formula & symmetry & method & result \\
\hline
Zn$_3$Co$_2$Fe$_{12}$O$_{24}$ & Imm2, #44 & r2SCAN+U & ⟨V$_{Bader}$⟩(Zn) 11.0 Å^3; ⟨V$_{Bader}$⟩(Co) 9.9 Å^3; ⟨V$_{Bader}$⟩(Fe) 7.5 Å^3; ⟨V$_{Bader}$⟩(O) 12.8 Å^3 \\
C$_{17}$H$_{16}$ClNO$_2$ & P-1, #2 & r2SCAN+rVV10 & ⟨V$_{Bader}$⟩(C) 9.9 Å^3; ⟨V$_{Bader}$⟩(H) 6.5 Å^3; ⟨V$_{Bader}$⟩(O) 16.6 Å^3; ⟨V$_{Bader}$⟩(N) 15.0 Å^3; ⟨V$_{Bader}$⟩(Cl) 30.2 Å^3 \\
HfIrPt$_2$ & P4/mmm, #123 & DFT (r2SCAN) & ⟨V$_{Bader}$⟩(Hf) 11.2 Å^3; ⟨V$_{Bader}$⟩(Ir) 17.4 Å^3; ⟨V$_{Bader}$⟩(Pt) 17.3 Å^3 \\
ICl$_3$ & P-1, #2 & r2SCAN+rVV10 & ⟨V$_{Bader}$⟩(I) 26.6 Å^3; ⟨V$_{Bader}$⟩(Cl) 29.9 Å^3 \\
Ba(NH$_3$)$_2$Se$_2$ & P-1, #2 & r2SCAN+rVV10 & ⟨V$_{Bader}$⟩(Ba) 26.6 Å^3; ⟨V$_{Bader}$⟩(N) 17.5 Å^3; ⟨V$_{Bader}$⟩(H) 4.1 Å^3; ⟨V$_{Bader}$⟩(Se) 34.7 Å^3 \\
Zn$_2$Ga$_8$Al$_3$ & Cmmm, #65 & DFT (r2SCAN) & ⟨V$_{Bader}$⟩(Zn) 16.1 Å^3; ⟨V$_{Bader}$⟩(Ga) 20.4 Å^3; ⟨V$_{Bader}$⟩(Al) 13.2 Å^3 \\
Ti$_3$CrCo$_2$ & P4/mmm, #123 & DFT (r2SCAN) & ⟨V$_{Bader}$⟩(Ti) 10.3 Å^3; ⟨V$_{Bader}$⟩(Cr) 17.0 Å^3; ⟨V$_{Bader}$⟩(Co) 16.9 Å^3 \\
PdBiSb & Pmn21 & r2SCAN+rVV10 & ⟨V$_{Bader}$⟩(Pd) 20.4 Å^3; ⟨V$_{Bader}$⟩(Bi) 27.8 Å^3; ⟨V$_{Bader}$⟩(Sb) 26.6 Å^3 \\
Sc$_4$Mg$_3$Pt & P4/mmm, #123 & DFT (r2SCAN) & ⟨V$_{Bader}$⟩(Sc) 15.9 Å^3; ⟨V$_{Bader}$⟩(Mg) 25.3 Å^3; ⟨V$_{Bader}$⟩(Pt) 33.6 Å^3 \\
Ca$_2$Ni$_2$Zn & C2/c, #15 & DFT (r2SCAN) & ⟨V$_{Bader}$⟩(Ca) 14.4 Å^3; ⟨V$_{Bader}$⟩(Ni) 22.1 Å^3; ⟨V$_{Bader}$⟩(Zn) 21.9 Å^3 \\
La$_2$Pt$_6$GeB & I4mm, #107 & DFT (r2SCAN) & ⟨V$_{Bader}$⟩(La) 19.3 Å^3; ⟨V$_{Bader}$⟩(Pt) 20.6 Å^3; ⟨V$_{Bader}$⟩(Ge) 12.6 Å^3; ⟨V$_{Bader}$⟩(B) 7.5 Å^3 \\
CsRbPtTe2 & Imm2 & r2SCAN+rVV10 & ⟨V$_{Bader}$⟩(Cs) 37.5 Å^3; ⟨V$_{Bader}$⟩(Rb) 30.4 Å^3; ⟨V$_{Bader}$⟩(Pt) 28.8 Å^3; ⟨V$_{Bader}$⟩(Te) 41.8 Å^3 \\
CoTaTe$_2$ & P3m1, #156 & r2SCAN+rVV10 & ⟨V$_{Bader}$⟩(Co) 13.3 Å^3; ⟨V$_{Bader}$⟩(Ta) 14.9 Å^3; ⟨V$_{Bader}$⟩(Te) 33.3 Å^3 \\
Mo2O4(P2O7) & Pnma & DFT (r2SCAN) & ⟨V$_{Bader}$⟩(Mo) 9.2 Å^3; ⟨V$_{Bader}$⟩(P) 2.8 Å^3; ⟨V$_{Bader}$⟩(O) 16.3 Å^3 \\
C8H12BClN4Se2Zn & P-1 & r2SCAN+rVV10 & ⟨V$_{Bader}$⟩(Cl) 35.2 Å^3 \\
Rh$_3$Se$_4$ & C2/m, #12 & DFT (r2SCAN) & ⟨V$_{Bader}$⟩(Rh) 15.5 Å^3; ⟨V$_{Bader}$⟩(Se) 20.9 Å^3 \\